DFT results

Compound	Space group	Case	expt.	Theory	Theoretical smallest direct gap [eV]
Al<sub>3</sub>As<sub>4</sub>Ga	P-43m	-2.25% biaxial strain in the (111) plane	unstrained Ga0.25Al0.75As (alloy, F-43m): smallest direct gap = 2.42 eV (300 K, Schottky barrier photoresponse)	GW (G0W0@PBEsol)	1.620
AlN	-	-	band gap = 6.2 eV (wurtzite, 300 K, direct)	HSE06	5.396